zinc blende gallium monoarsenide, Sn dopant on an As site, +1 charge state with 2 unpaired e⁻, excluding scattering by free carriers | r²SCAN + T-matrix and Boltzmann transport (remark: this method missed its lab check on dopants that give free carriers; the defect's scattering is probably a little low; leaves out scattering by the defect's spin or reorientation; rough, as its electronic state depends on the k-points; sensitive to a small gap between the defect's levels) | lattice contribution to the thermal conductivity at 300 K with 1 × 10¹⁷ defects per cm³ 42.5 W/(m K) | phonon heat conductivity for 1 × 10¹⁸ defects per cubic centimetre at 300 K 42.0 W/(m K) | phonon thermal conductivity at 300 K and a defect density of 1 × 10¹⁹ cm⁻³ 38.2 W/(m K) | phononic thermal conductivity at 300 K with 1 × 10²⁰ defects per cubic centimeter 24.6 W/(m K) | phononic thermal conductivity at 300 K with 1 × 10²¹ defects per cubic centimetre 10.2 W/(m K)